With r2SCAN, we obtain for an O vacancy with added H near the interface of amorphous HfO2 on amorphous In2O3 (1.0 Å into the amorphous HfO2 from interface 1) (remark: one site in one model; a lower structure may be missing; the passivant doesn't stay bonded at the defect; a nearby site is lower; a lower state of another sort isn't counted; its depth differs with its charge; not checked against measurements) a H binding energy relative to interstitial H 5.4 Å into a-HfO2, positive if bound, EF at the VBM of a-In2O3 of 0.21 eV, a binding energy (positive if bound) relative to interstitial H 5.4 Å into the amorphous HfO2, Fermi level at mid-gap of amorphous In2O3 of 0.21 eV and a hydrogen binding energy with respect to interstitial H 5.4 Å into amorphous HfO2 (positive = bound), Fermi level at the conduction-band minimum of amorphous In2O3 of 0.21 eV.